Simulation summary

1. the gas-phase reaction TiCl2(NMe2)2 → TiCl(NMe2)2 + Cl: a collision-limit estimate on PBE0-D3(BJ) (remark: not checked against measurements) upper bound on log10(k∞/s⁻¹) at 200 °C -30.8, upper bound on log10(k∞/s⁻¹) at 300 °C -22.5, upper bound on log10(k∞/s⁻¹) at 400 °C -16.6